Computed values

rMS-RPBEl predicts that EuO6SrTi2 in I-42m (at a pressure of 4 GPa) has a DOS within ~0.2 eV of EF of 0.934 states/eV per atom, a spin polarization near EF of 91.56 % and a largest local magnetic moment (spin contribution) of 6.472 Bohr magnetons.